DFT results

crystal	space group	case	functional	remark	defect formation energy [eV]
tetragonal Ca₂RhPt₃Sn₄	P-4m2, tetragonal	Va_Sn⁰ center (site 1 of 3), pure-element reservoirs, 30-atom supercell	rev-vdW-DF2	doubtful: it includes the strain energy of another functional's geometry	1.14
hexagonal Zr₆CoSn₂	P-62m, hexagonal	Va_Sn⁰ center, pure-element reservoirs, 27-atom supercell	r²SCAN	-	3.46
tetragonal La₆SnBi	P4/mmm, tetragonal	Sn_Bi⁰ center, pure-element reservoirs, 32-atom supercell	r2SCAN+SOC	doubtful: it includes the strain energy of another functional's geometry	0.11
monoclinic Sr₂Au₆AgZn	C2/m, monoclinic	Va_Sr⁰ center, pure-element reservoirs, 30-atom supercell	PET-OMat-S (machine-learned potential)	-	2.96
orthorhombic Cd₃Hg₂S₄Te	Imm2, orthorhombic	Liᵢ⁰ center, pure-element reservoirs, 30-atom supercell	r²SCAN	-	-0.64
BaHgSnS4	Ama2	neutral Hg interstitial, 28-atom cell, from the pure elements	r²SCAN	doubtful: the cells may differ in a second way, such as a distortion that only some of them made, so their differences needn't come from the stated change	0.54
monoclinic Sn₇Ge₆Si₃	Pm, monoclinic	Ge_Si⁰ center (site 1 of 3), pure-element reservoirs, 32-atom supercell	r2SCAN+rVV10	-	-0.11
K6O2ClBr	Cmmm	neutral Li interstitial, 30-atom cell, from the pure elements	HSE06	doubtful: it includes the strain energy of another functional's geometry	0.78
Pt2Cu4Al9	R3	neutral Al vacancy (site 4 of 5), 30-atom cell, from the pure elements	r²SCAN	-	1.22
trigonal TiV₂MoN₄	P3m1, trigonal	Va_Mo⁰ center, pure-element reservoirs, 32-atom supercell	HSE06	doubtful: it includes the strain energy of another functional's geometry	3.11
trigonal Ba₂SrAg₆	P-31m, trigonal	Sr_Ba⁰ center, pure-element reservoirs, 27-atom supercell	HSE06	doubtful: it includes the strain energy of another functional's geometry	-0.01
monoclinic Pb₆Cd₂SeTe₇	Pm, monoclinic	Oᵢ⁰ center, pure-element reservoirs, 32-atom supercell	r²SCAN	-	-0.64
monoclinic SiGe₅N₈	Pm, monoclinic	Si_Ge⁰ center (site 2 of 5), pure-element reservoirs, 28-atom supercell	HSE06	doubtful: it includes the strain energy of another functional's geometry	-2.44
hexagonal Hf₄C₃Sb	P6₃/mmc, hexagonal	Hᵢ⁰ center, pure-element reservoirs, 48-atom supercell	r²SCAN	-	0.84
trigonal Ga₃Al₃P₄As₂	P3m1, trigonal	As_Al⁰ center (site 1 of 3), pure-element reservoirs, 48-atom supercell	PBEsol	-	2.34
NbMoSe₄	-	Va_Nb⁰ center in a sheet, pure-element reservoirs, 36-atom supercell	HSE06	doubtful: it includes the strain energy of another functional's geometry	5.41